Simulation summary

amorphous 1:2:1 indium-gallium-zinc oxide, O atom (bonded to 2 In and 1 Zn at 1.93 to 2.22 Å), defect-free, quenched sample 4 by r2SCAN with semicore states (remark: such values missed their lab check; a learned potential made the glass) → ¹⁷O quadrupolar coupling constant C_Q 2.75 MHz
amorphous InGaZnO4 (a-InGaZnO4), O atom (bonded to 1 In, 1 Ga and 2 Zn; 2.97 Å from the defect) at an O vacancy (charge 0; the missing O was bonded to 3 In and 1 Zn; nearest metals Zn at 1.6 Å, In at 2.0 Å, In at 2.3 Å, In at 2.5 Å and Zn at 3.0 Å) by LAK on r2SCAN geometries (remark: such values missed their lab check; a learned potential made the glass) → ¹⁷O quadrupolar coupling constant C_Q 3.66 MHz
amorphous 2:2:1 indium-gallium-zinc oxide, O atom (bonded to 2 In and 1 Ga; to 3 In and 1 Ga without the defect; 2.90 Å from the defect) at interstitial H (charge -1; as a hydroxyl; nearest metals Ga at 2.4 Å, Zn at 2.4 Å, Ga at 2.6 Å, In at 2.8 Å and Zn at 2.9 Å) by LAK on r2SCAN geometries (remark: such values missed their lab check; a learned potential made the glass; it may ionize in a larger cell; metals trap two of the electrons, and in HSE06 such forms are almost never as stable as charge +1) → ¹⁷O quadrupolar coupling constant C_Q 4.74 MHz
amorphous In-Ga-Zn oxide (In:Ga:Zn = 10:1:1), O atom (bonded to 4 In at 2.11 to 2.23 Å), defect-free, quenched sample 3 by DFT (r2SCAN) (remark: such values missed their lab check; a learned potential made the glass) → ¹⁷O quadrupolar coupling constant C_Q -1.80 MHz, EFG tensor asymmetry 0.89
amorphous 4:2:3 indium-gallium-zinc oxide, O atom (bonded to 3 In and 1 Zn; 3.70 Å from the defect) at an O vacancy holding one H (charge -1; as H on metal; the missing O was bonded to 1 In, 1 Ga and 1 Zn; nearest metals Zn at 1.8 Å, In at 1.8 Å, In at 2.8 Å, In at 2.9 Å and Ga at 3.1 Å) by LAK on r2SCAN geometries (remark: such values missed their lab check; a learned potential made the glass; metals trap two of the electrons, and in HSE06 such forms are almost never as stable as charge +1) → ¹⁷O quadrupolar coupling constant C_Q 2.06 MHz
amorphous 1:3:2 indium-gallium-zinc oxide, O atom (bonded to 2 Ga and 1 Zn at 1.85 to 1.94 Å) (the lower in coupling of 2 such), defect-free, quenched sample 1 by DFT (r2SCAN) (remark: such values missed their lab check; a learned potential made the glass) → ¹⁷O quadrupolar coupling constant C_Q 5.51 MHz, EFG tensor asymmetry 0.64
amorphous 2:1:2 indium-gallium-zinc oxide, O atom (bonded to 2 In and 2 Zn; 3.59 Å from the defect) at an O vacancy holding two H (charge 0; as two H on metals; the missing O was bonded to 2 In, 1 Ga and 1 Zn; nearest metals Zn at 1.9 Å, In at 2.2 Å, Ga at 2.3 Å, In at 2.6 Å and Zn at 3.1 Å) by HSE06 on r2SCAN geometries (remark: such values missed their lab check; a learned potential made the glass; includes a lasting rearrangement of the glass) → ¹⁷O quadrupolar coupling constant C_Q 2.07 MHz
amorphous 5:1:6 indium-gallium-zinc oxide, O atom (bonded to 3 In and 1 Zn at 2.00 to 2.27 Å), defect-free, quenched sample 1 by HSE06 on r2SCAN geometries (remark: such values missed their lab check; a learned potential made the glass) → ¹⁷O quadrupolar coupling constant C_Q 1.77 MHz